Formula & Theory & d(N_ads–Mo_surf), shortest [angstrom] & N–H bond distance in the adsorbate [angstrom] \\
\hline
NH2 on Mo(110) & rev-vdW-DF2 & 2.17 & 1.02 \\